compound; symmetry; system; method; polarization extinction ratio (PER) of the wire grid at 279 nm [dB]; wire grid polarizer transmission (279 nm) [%]
Bi2NiO6; P42/mnm; gap: HSE06, wavelength: 279, period: 112, width: 34, height: 169; Meep, on r2SCAN+U with the gap of HSE06; 18.9; 53